Au1 Cs2 H2 (100) (#139) by r2SCAN+rVV10 => surface energy per unit area 0.22 J/m^2
O11 Ta4 Tl2 (#15) by HSE06 => computed Eg (direct) 3.33 eV, mass density 10.09 g/cm^3
La1 P1 Pt3 (#129) by r²SCAN => G 66 GPa, Young modulus 175 GPa
As1 Si1 Ta1 (#129) by LDA => bulk modulus 181 GPa
Cs1 O6 Ra3 Ta1 (#167) by r²SCAN => bulk modulus 55 GPa
Al6 Ni5 (#71) by r²SCAN => magnetic moment per atom 0.00 μ_B/atom
Mg1 S2 Ti1 (10-11) (#194) by r²SCAN => surface energy per unit area 1.07 J/m^2
Hf1 Pb2 S4 (110) (#55) by r2SCAN+rVV10 (remark: perhaps lowered by a distortion) => surface energy per unit area 0.34 J/m^2
MgBe2N2 (P63/mmc), (0001) surface by r²SCAN => E_vac − E_VBM 4.70 eV
S9 V5 (#5) by r²SCAN (remark: the magnetic order is undecided) => magnetic moment per atom 0.43 μ_B/atom
Nb2 O7 Sn2 (#227) by r2SCAN+rVV10 => bulk modulus 155 GPa
Hf3 N1 Si3 Ta1 V1 (#162) by r²SCAN (remark: the magnetic order is undecided) => magnetic moment per atom 0.02 μ_B/atom